DFT results

Al on the Si site (Al_Si) (site 1 of 2) in monoclinic PtPdSi₂ (space group P2₁/m, no. 11) (doped with 25% aluminum, biaxially strained by -2% in the ordered crystal's own (100) plane) was studied in PBEsol, where its lattice constant a equals 5.699 Å, its lattice constant b equals 3.480 Å, its lattice constant c equals 5.864 Å, its mean distance from the doped site to its 8 nearest neighbours equals 2.593 Å and its change in volume per atom equals 0.516 %.